We ran HSE06 ΔSCF on r²SCAN+rVV10 geometries on a surface Hf atom (bonded to 5 O, and to F of the adsorbate; 1.4 Å below the adsorbate-free surface's top heavy atom) beside reacted XeF2 (split into Xe (on Hf) and 2 × F (on Hf)) on bare m-HfO2(-111) surface (at a coverage of 0.76/nm²) (remark: its lab check passed, but had no case like this; other products may be lower; less sure for a transition metal in a compound) and found that its Hf 4f7/2 binding energy shift relative to the substrate peak is 0.12 eV.